Crystal; Symmetry; Case; Functional; Remark; Result
C5Mo6; C2/m; (110) facet, 4.4 Å film; GGA-PBE; -; near-Fermi-level density of states (DOS, window half-width ≈ 0.2 eV) 0.817 states/eV per atom
AlBSb2; R3m; -; SCAN; -; near-Fermi-level density of states (DOS, window half-width ≈ 0.4 eV) 0.050 states/eV per atom
ordered AlP0.5As0.5; R3m; neutral As_i, 28-atom cell; mBJ; doubtful; total spin magnetic moment of the cell 1 μ_B
ilmenite-type CdGeO3; -; -; HSE06; -; "computed largest eigenvalue gap in the neighborhood of the Fermi level 3.297 eV; computed E_gap (HOMO-LUMO) 3.297 eV"
ScInN2; P4/mmm; (110) surface, 4.6 Å film; GGA-PBE; -; electron affinity (EA) 3.72 eV
Ge3N8Si2Sn; C2; neutral V_Ge (site 1 of 2), 28-atom cell, from the pure elements; GGA-PBEsol; -; E_f 8.36 eV
AlGa2InO6; R3; neutral V_Ga (site 2 of 2), 40-atom cell; PBE+D3(BJ); -; "computed largest eigenvalue gap in the neighborhood of the Fermi level 2.610 eV; computed E_gap (HOMO-LUMO) 0.000 eV"
ordered ZnSe0.25S0.75; P-43m; -; PBE+U; -; computed electronic band gap 2.03 eV